First-principles data

* CuAlGeSiAs₄ (I-4): HSE06 calculated least direct gap 1.20 eV
* Sr2P2Se6 (P21/c): HSE06 calculated least direct gap 3.18 eV
* ThH₂Br₂ (P-4m2): HSE06 calculated least direct gap 3.99 eV
* NbNBr2 (Imm2): HSE06 calculated least direct gap 1.68 eV